Simulation summary

[r2SCAN] CoGa8Lu2 [P4/mmm, no. 123]: number of electrons in occupied 5d states per Lu atom = 2.6, centroid of the occupied Lu 5d PDOS (EF = 0) = -3.18 eV, number of electrons in occupied 4f states per Lu atom = 14, centroid of the occupied Lu 4f PDOS (EF = 0) = -4.94 eV, number of electrons in occupied 3d states per Co atom = 8.0, centroid of the occupied Co 3d PDOS (EF = 0) = -1.88 eV
[r2SCAN] Mg4RuGa5 [I4mm]: number of electrons in occupied 4d states per Ru atom = 7.7, centroid of the occupied Ru 4d PDOS (EF = 0) = -2.45 eV, number of electrons in occupied 4s states per Ga atom = 1.3, centroid of the occupied Ga 4s PDOS (EF = 0) = -6.26 eV, number of electrons in occupied 4p states per Ga atom = 2.5, centroid of the occupied Ga 4p PDOS (EF = 0) = -3.22 eV
[r2SCAN] AgAs4Ca2Cu3 [P-4m2, no. 115]: number of electrons in occupied 4p states per As atom = 4.2, centroid of the occupied As 4p PDOS (EF = 0) = -3.48 eV
[r2SCAN] AgCa6Pt5 [Cmmm, no. 65]: number of electrons in occupied 5d states per Pt atom = 9.5, centroid of the occupied Pt 5d PDOS (EF = 0) = -2.66 eV, number of electrons in occupied 4d states per Ag atom = 9.9, centroid of the occupied Ag 4d PDOS (EF = 0) = -5.17 eV